Computed values

Calculations on SrMn2O4 [C2/c] with DFT-PBE yield a shortest Mn–neighbor distance in the first coordination shell of 1.883 Å and a longest Mn bond length in the first coordination shell of 1.901 Å.